Simulation summary

PBEsol on HSE06 geometries gives nitrogen incorporated on the oxygen sublattice complexed with the oxygen vacancy in o-hafnium oxide [Pca2_1, no. 29] (charge 0, spin 1/2, on the O site with 3 Hf at a mean 2.10 Å and the O site with 4 Hf at a mean 2.18 Å, about C1 symmetry) (remark: the electron may be partly the host's own) a total spin population on the Hf atoms of 0.62 electrons, a total spin population on the N atoms of 0.06 electrons and a total spin population on the O atoms of 0.32 electrons.